Simulation summary

| crystal | system | method | interatomic distance d_C–C from the defect C, averaged over 3 adjacent C atoms [Å] | mean separation of the defect's oxygen atom from 3 neighbouring silicon atoms [Å] | net spin magnetic moment [μB] |
|---|---|---|---|---|---|
| β-CSi | O_{C}-C_{Si}, 3C, q = +2, C_3v | r²SCAN | 1.526 | 1.844 | 0 |